Calculated properties

Crystal & Space group & Case & Theory & Longitudinal modulus, as AMSET was given it [GPa] \\
\hline
BiO$_{3}$Zn & No. 146 & - & strained cells' stresses (r²SCAN) & 176 \\
Na2CuAs & Cmcm & - & strained cells' stresses (r²SCAN+rVV10) & 65 \\
spinel Sc$_{2}$Se$_{4}$Zn & - & temperature: 600, carriers: electrons, doping: 19 & strained cells' stresses (r²SCAN+rVV10) & 110 \\
CdZn4Se4S & I-4 & temperature: 600, bands: hse06, carriers: electrons, doping: 19 & strained cells' stresses (r²SCAN) & 100 \\
HgMgTe$_{2}$ & No. 122 & temperature: 600, bands: hse06, carriers: electrons, doping: 19 & strained cells' stresses (r²SCAN) & 56 \\
Cu$_{2}$S$_{2}$SiTe$_{2}$Zn & No. 5 & - & strained cells' stresses (r²SCAN) & 112 \\
BiSbTe3 & P21/m & temperature: 600, bands: hse06, carriers: electrons, doping: 19 & strained cells' stresses (r²SCAN+rVV10) & 54 \\
sulvanite Cu$_{3}$NbTe$_{4}$ & - & temperature: 600, bands: hse06, carriers: holes, doping: 19 & strained cells' stresses (r²SCAN) & 65 \\
La$_{6}$O$_{12}$U & No. 148 & - & strained cells' stresses (r²SCAN) & 198 \\
alpha-zinc pyrovanadate & No. 15 & - & strained cells' stresses (r²SCAN) & 104 \\
TaRhSn & F-43m & temperature: 600, carriers: holes, doping: 19 & r²SCAN & 283 \\
Ba$_{3}$C$_{3}$IrN$_{3}$ & No. 176 & temperature: 600, carriers: holes, doping: 19 & r²SCAN & 84 \\
Ag$_{2}$CdSiTe$_{4}$ & No. 82 & temperature: 600, bands: hse06, carriers: electrons, doping: 19 & strained cells' stresses (r²SCAN+rVV10) & 66 \\
Sb$_{2}$Se$_{2}$Te & No. 12 & - & strained cells' stresses (r²SCAN+rVV10) & 48 \\
Cu$_{2}$GaInS$_{3}$Te & No. 1 & - & strained cells' stresses (r²SCAN) & 107 \\
Cu$_{2}$HgSSiTe$_{3}$ & No. 8 & - & strained cells' stresses (r²SCAN) & 87 \\
CsP$_{3}$Zn$_{4}$ & No. 123 & - & strained cells' stresses (r²SCAN+rVV10) & 88 \\
Ag$_{2}$BeSiTe$_{4}$ & No. 121 & - & strained cells' stresses (r²SCAN) & 74 \\
Br$_{4}$SnSr & No. 12 & - & strained cells' stresses (r²SCAN+rVV10) & 25 \\
Tl2GeS3 & P-1 & temperature: 600, carriers: holes, doping: 19 & strained cells' stresses (r²SCAN+rVV10) & 34 \\
AlKSb$_{4}$ & No. 62 & - & strained cells' stresses (r²SCAN+rVV10) & 50 \\
AgAlTe$_{4}$Zn$_{2}$ & No. 121 & - & strained cells' stresses (r²SCAN+rVV10) & 79 \\
BaCdSe$_{2}$ & No. 62 & - & strained cells' stresses (r²SCAN+rVV10) & 69 \\
MgSe$_{3}$Zn$_{2}$ & No. 9 & - & strained cells' stresses (r²SCAN+rVV10) & 93 \\